Computed values

gas-phase conversion of RhCl3 to Rh(SiH3)Cl2 via silylation by SiH4 with release of HCl by ωB97X-D3(BJ) -> Rh-Si bond length in the first product (bond formed by the reaction) 2.35 angstrom, Mayer bond index for the Rh-Si bond formed in the first product 0.92, charge on Rh in the first product from Hirshfeld population analysis 0.36 e, r_H–Cl (new bond in product 2) 1.28 angstrom, MBO(H–Cl) for the new bond in the second product 0.99
gas-phase conversion of Rh(CH2CHCH2)3 to Rh(CH2CHCH2)2(SiH3) via silylation by Si2H6 with release of SiH3CH2CHCH2 by ωB97X-D3(BJ) -> Rh-Si bond length in the first product (bond formed by the reaction) 2.28 angstrom, Mayer bond index for the Rh-Si bond formed in the first product 0.89, charge on Rh in the first product from Hirshfeld population analysis 0.23 e, r_Si–C (new bond in product 2) 1.88 angstrom, MBO(Si–C) for the new bond in the second product 1.03, Hirshfeld charge of the silicon atom in the second product 0.31 e